Calculated properties

At the RPBE+D3 level, Ba2SiO4 [No. 62] (under 6 GPa) shows a calculated minimum direct band gap of 5.191 eV.
At the MACE-MPA-0 (machine-learned potential) level, MnFeNi2 [No. 47] (remark: doubtful: it relaxed to a cell whose proportions differ from the given one's by over 8%) shows a volume of 11.6 A^3/atom.
At the DFT-PBE level, Au2Cu3NiSn2 [No. 6] shows a lowest q = 0 optical phonon frequency ν_opt (minus sign if imaginary) of 37.27 cm-1.
At the DFT-PBEsol level, Mg2TaSb3O12 [No. 35] shows a calculated minimum direct band gap of 1.889 eV.
At the DFT-PBE level, Heusler Rh2MnSi shows a volume of 13.5 A^3/atom.
In the lab, TiO2 (phase not stated) shows a band gap of 3.0 eV (298 K). According to HSE03, baddeleyite-type TiO2 has a calculated energy band gap of 3.42 eV.
At the DFT (LDA) level, NbSe2 [No. 194] (under 3 GPa) shows an electronic density of states near the Fermi level (within about 0.2 eV) of 0.800 states/eV per atom.
According to DFT-PBEsol, TaRuO4 [No. 14] (+1.2% strain applied along the [001] axis) has a magnetic moment of 0.10 μ_B/atom.
According to DFT-r2SCAN, BaSrZr2O6 [Pmm2] has a heat of formation of -3.57 eV per atom.
At the r²SCAN+rVV10 level, TaW3Ag [Cm] (+2% uniaxial strain along [001], other dimensions held) (remark: doubtful: the average over energy may be far from the value at the Fermi level itself, and can even change the other way) shows an electronic density of states near the Fermi level (within about 0.2 eV) of 0.631 states/eV per atom.
At the EAM (force field) level, Pt2CuAl [P4/mmm] (-0.5% biaxial strain in the (100) plane) shows a strain energy of 0.428 meV per atom and an average of the two in-plane principal stresses (tension taken as positive) of -0.985 GPa.
At the DFT-PBEsol level, MnZnTi2O6 [No. 146] (remark: doubtful: it includes the strain energy of another functional's geometry) shows a heat of formation of -2.41 eV per atom.
At the DFT-r2SCAN level, ordered CdS0.6Se0.4 [No. 160] ((0001)-plane biaxial strain: +1%) shows a calculated energy band gap of 1.17 eV.
At the SevenNet-0 (machine-learned potential) level, ordered Sc0.75In0.25N [No. 12] (ordered C2/m structure with 46% unlike-atom pairs) shows a total energy with respect to the C2/m configuration with 42% unlike-atom pairs of 5.377 meV per atom.
At the DFT (LDA) level, AlB5P6 [No. 38] (under 2 GPa) shows an electronic density of states near the Fermi level (within about 0.4 eV) of 0.085 states/eV per atom.
At the WC level, Au3Ga [No. 221] shows a volume of 17.1 A^3/atom.
According to rev-vdW-DF2, ordered SnS0.25Se0.5Te0.25 [No. 6] has a hole eff. mass (directional harmonic avg.) of 0.252 m0.
According to rSCAN, Sr2ZrPbO6 [P4/mmm] has a calculated minimum direct band gap of 2.340 eV.
According to PBE+D3(BJ), In3GaSe4 [Cm] (+3.6% uniaxial strain along [010]) (remark: doubtful: the gap is so narrow that the bands may be crossed or inverted) has a calculated minimum direct band gap of 0.079 eV.
At the HSE03 level, rutile MnF2 (remark: not the ground state) shows a magnetic moment of 1.67 μ_B/atom.
At the DFT-PBE level, Sr2CuTeO6 [Fm-3m] (remark: doubtful: a missing or small moment may come from starting with too little spin, or none) shows an electronic density of states near the Fermi level (within about 0.2 eV) of 0.356 states/eV per atom.
As measured, Ga0.75Al0.25N (alloy) has an optical gap of 4.2 eV (film, nanostructure, 10 K, approximate absorption edge, waveguide layer in GaN quantum dot heterostructure, photoluminescence excitation). At the HSE06@PBE level, ordered Ga0.75Al0.25N [No. 156] (-0.75% strain applied along the [0001] axis) shows a calculated energy band gap of 3.48 eV.
According to PET-OMat-S (machine-learned potential), a sheet of Sn2WCrS8 (+3% biaxial strain in its plane) has a strain energy of 7.608 meV per atom and a mean in-plane 2D stress (positive = tensile) of 1.484 N/m.
According to DFT-PBEsol, GeSi3 [P-4m2] (+1% biaxial strain in the (100) plane) has a calculated energy band gap of 0.17 eV.